Calculated properties

PBE+D3(BJ) run on SnPtS₄ (P2/m, No. 10), 2D form, N = 2 layers finished: electron affinity = 4.88 eV
DFT (PBEsol) run on Sc₂SeTe₂, neutral point defect Vac_Te (6-fold site) in a sheet, simulation box of 35 atoms (remark: doubtful) finished: electron affinity = 4.71 eV
HSE06@PBE run on (100) KMgAs surface (P4/nmm, No. 129), 9.2 Å thick film finished: electron affinity = 2.41 eV
LAK run on alpha-cristobalite SiO2 (P43212), (100) surface, 10.2 Å film finished: electron affinity = 4.81 eV; vs observed: SiO2 (amorphous): electron affinity 0.9 eV (300 K, approximate)
PBE+D3(BJ) run on 4H-PbI₂, 2D form, N = 3 layers finished: electron affinity = 3.82 eV
DFT (PBEsol) run on GeSiN₂O, thin film exposing the (100) face, thickness ≈ 10 Å, indices referred to the ordered cell, P substituted for the outermost N finished: electron affinity = 3.81 eV
DFT (PBEsol) run on chalcopyrite CdGeAs2 (I-42d), (110) surface, 8.4 Å film finished: electron affinity = 4.43 eV
PBE+D3 run on Hg2Zn3SeTe4 (Imm2), (010) surface, 8.7 Å film finished: electron affinity = 3.69 eV